Calculated properties

At the RPBE ΔSCF on r²SCAN+rVV10 geometries level, a C atom (bonded to H, 2 C and Mo; C-C 1.40 to 1.42 Å, C-Mo 2.35 Å; one of 6 alike) of intact adsorbed Mo(C6H6)2 on bare Co(0001) (coverage 1.19 per nm²) (remark: its lab check passed, but had no case like this; partly dissociated, with a bond stretched by over 18%) shows an E_B(C 1s) (E_F = 0, calibrated to one experimental line) of 284.65 eV.
At the r²SCAN+rVV10 level, P42/nmc tetragonal ZrO₂ containing 9.38% lanthanum and 9.38% vanadium on the metal sites (relaxed lattice parameters and positions (zero stress), one Zr₂₆La₃V₃O₆₄ SQS, no configurational averaging) (remark: this method missed its lab check; the polar phase is strongly distorted; the tetragonal cell is distorted, and is tetragonal only on average) shows a total energy relative to the ferroelectric orthorhombic phase (Pca21) of -47.3 meV per formula unit.
At the PBEsol on HSE06 geometries level, C on Al's site next to a vacancy of Al in α-Al2O3 (R-3c) (charge +3, spin 5/2, about C1 symmetry, nucleus: C with 3 O at 1.28 to 1.29 Å, part of the defect, 6.87 Å from the atom with the most spin) shows an isotropic ¹³C hyperfine coupling constant of -0.06 MHz, an anisotropic ¹³C HFC A_aniso (A∥ = A_iso + 2A_aniso) of 0.16 MHz and a Voronoi spin population of the atom of 0.000 electrons.
At the LC-ωPBE-D3(BJ)/SMD//B3LYP-D4 with no outer waters level, the aqueous conversion of [Hg(C2H3O2)2(H2O)2] (distorted seesaw, singlet, ligand bound by 2 carboxyl O) to [Hg(C2H3O2)2] (linear, singlet, ligand bound by 2 carboxyl O) (balanced by liquid water; ligand, in any protonation state: acetate) (remark: not checked against measurements) shows a standard Gibbs energy change at 25 °C of -16.6 kJ/mol.
At the HISS level, an S vacancy with added H near the interface of amorphous HfO2 on monolayer WS2 (1.5 Å into the monolayer WS2 from interface 1) (remark: one site in one model; the passivant doesn't stay bonded at the defect; its depth differs with its charge; not checked against measurements) shows a passivation reaction energy (negative = exothermic) with H₂ molecules as the reservoir, E_F at mid-gap of monolayer WS₂ of -1.28 eV.
According to BEEF-vdW on rev-vdW-DF2 geometries, an ordered monolayer of the thiol C8H18S (R-SH → RS* + ½ H2, R = octyl) on Cu(110) (clean surface) (4.46 molecules/nm², 2 per cell) (remark: not checked against measurements; without the metal adatoms that real thiolates bind; a thicker slab binds a little more weakly) has a reaction energy per molecule relative to the uncoated surface and gas-phase molecules (negative = favorable) of -1.52 eV.
At the r2SCAN level, an Ti atom dissolved interstitially in amorphous LaAlO₃ (energetically preferred site of each cell, arithmetic mean over cells) (remark: not checked against measurements; a learned potential made the glass; charge or spin leaves the guest in some cells) shows a (+2/+1) charge transition level above the VBM of 3.50 eV.
According to PBEsol ΔSCF on r²SCAN+rVV10 geometries, an N atom (in a molecule with no bond to the surface; bonded to 2 C and Si; accepting an H bond from O) of intact adsorbed SiH3(NMe2) on α-cristobalite SiO₂ (101) with silanol number α_OH = 4.9 nm⁻² (single silanols) (θ = 0.61 nm⁻²) (remark: its lab check passed, but had no case like this) has a N 1s binding energy (referenced to the vacuum level of the adsorbate-free surface, calibrated to one measured line) of 404.92 eV.
According to ωB97M-V without VV10//ωB97X-D3(BJ), gaseous AsMe2(OSiMe3) (name: dimethyl(trimethylsiloxy)arsine) (remark: not checked against measurements) has an average static electronic dipole polarizability of 18.4 Å^3.
According to HSE06 on r²SCAN geometries, an O atom (bonded to 4 In; 3.22 Å from the defect) at interstitial H (charge +1; as a hydroxyl; nearest metals Ga at 2.4 Å, In at 2.6 Å, In at 2.7 Å, In at 2.8 Å and In at 3.1 Å) in amorphous indium-gallium oxide (3:1 In:Ga) (remark: such values missed their lab check; a learned potential made the glass; the sign means little, as η is near 1) has a ¹⁷O NMR quadrupolar coupling parameter C_Q of -2.24 MHz.
At the harmonic transition-state theory on r²SCAN+rVV10//rev-vdW-DF2 level, the reaction NiCp2* → Ni(cyclo[CCHCHCHCH])(Cp)* + H* on Ni/Si-terminated NiSi(111) precovered with 5.2 CH3 per nm² (1.54 nm² cell) (remark: the same calculation in rev-vdW-DF2 missed its lab check on clean surfaces' barriers; the barrier may be too high, as the path starts above the reactants' lowest state; the layer rearranges into a higher form than its reference, and a lower one may exist; may be too fast, as any rise to the separated fragments isn't counted) shows a base-10 logarithm of the forward reaction rate constant in s⁻¹ at 200 °C of -0.4, a base-10 logarithm of the forward reaction rate constant in s⁻¹ at 300 °C of 2.0, a base-10 logarithm of the forward reaction rate constant in s⁻¹ at 400 °C of 3.7 and a log10 of the probability of reaction per impinging gas molecule at 300 °C, provided the layer does not block it of -14.5.
According to LAK with a full core hole on r²SCAN geometries, an O atom (neighbours Zn at 2.05 Å (which has 4 O), In at 2.08 Å (4 O), In at 2.10 Å (6 O), In at 2.17 Å (5 O); 2.25 Å from the defect) at an O vacancy (charge +2; the missing O was bonded to 1 In and 3 Zn; nearest metals Zn at 1.9 Å, Zn at 2.4 Å, Zn at 2.4 Å, In at 2.6 Å and Zn at 3.1 Å) in amorphous InGaZnO_x (In/Ga/Zn molar ratio 2/1/2) (smeared by 1 eV, energy axis anchored to the peak position measured for ZnO) (remark: such values missed their lab check; a learned potential made the glass) has an O K-edge XANES onset energy at σ = 0.25 Mb of 531.66 eV, a center of mass of the O K-edge XAS spectrum between 528 and 548 eV of 538.56 eV, an O K-edge NEXAFS peak position (1st of 3) of 533.9 eV, a hν at the 2nd of 3 O K-edge absorption maxima of 538.2 eV and an energy of the 3rd of 3 peaks in the O K-edge XAS spectrum of 543.3 eV.
According to r²SCAN molecular dynamics, the recoil ejection of MoF from the surface of surface obtained by adding 4.8 F atoms per nm² to bare Mo(110) (outward-normal kick to the whole MoF group incl. shared ligands, 10 Mo-Mo, 1 Mo-F and 2 F-Mo bonds to the surface, Mo 1.37 Å below the highest atom, 0.84 nm² cell, 0 K, single trajectory at 9.81 eV recoil) has a PE gain (t = 145.31 fs) of 7.93 eV, a PE gain (t = 187.81 fs) of 7.95 eV and a PE gain (t = 253.19 fs) of 7.91 eV.
According to HSE06, oxygen interstitial near the heterointerface of an amorphous HfO₂ film on amorphous InGa₃Zn₂O₈ (d = 3.4 Å into a-HfO₂ (interface 2), coordination 2 Hf + 1 O for charge +2 and 3 Hf for charge -2, Fermi level at the a-InGa₃Zn₂O₈ valence-band maximum, μ from O₂ molecules) (remark: one site in one model; the defect moves or rebonds away from this site; its depth differs with its charge; not checked against measurements) has a formation energy of the -1 charge state of 2.81 eV and a formation energy of the -2 charge state of 4.05 eV.
According to RPBE//r²SCAN+rVV10, the reaction SiH2Cl2(g) + H* → SiH2Cl* + HCl(g) (exchange with a surface group; the molecule's Cl atom bonds to the surface group's H atom, and the rest of the molecule stays on the surface) at a surface In atom on InN(0001) with adsorbed H (0.75 ML H coverage, 1.30 nm² surface cell) (remark: not checked against measurements) has an adsorption energy before reaction, E(adsorbed) − E(separated) of 0.05 eV.
At the r²SCAN with HSE06 band edges level, interstitial Pd in cubic Sc2O3 (Ia-3) (with the pure elements as reservoirs) (remark: a lower state may be missing; not checked against measurements) shows a midgap formation energy of 4.63 eV and an equilibrium charge state for a mid-gap Fermi level of 1 e.